DFT results

Calculations on BaMn₂Bi₂ (No. 139) with HSE06 yield a calculated least direct gap of 0.90 eV.

With HSE06, we obtain for NaBaBe₃As₃ (No. 129) a calculated least direct gap of 0.68 eV.

Calculations on CsRbBa₃IrTa₃O₁₃ (No. 63) with HSE06 yield a calculated least direct gap of 1.52 eV.

Calculations on Ca₂CuCl₅ (No. 2) with HSE06 yield a calculated least direct gap of 4.65 eV.

With HSE06, we obtain for BaThS₄ (No. 4) a calculated least direct gap of 2.38 eV and a calculated band gap with spin-orbit coupling of 1.73 eV.

With HSE06, we obtain for BiInO₃ (No. 87) a calculated least direct gap of 3.64 eV.

Calculations on Zn3TeS2 (I-4m2) with HSE06 yield a calculated least direct gap of 2.12 eV, a calculated band gap with spin-orbit coupling of 1.89 eV, a density of 4.72 g/cm³ and an energy above competing phases of 55 meV/atom.

Calculations on HgMo2Se4 (P-3m1) with HSE06 yield a calculated least direct gap of 0.81 eV and a calculated band gap with spin-orbit coupling of 0.79 eV.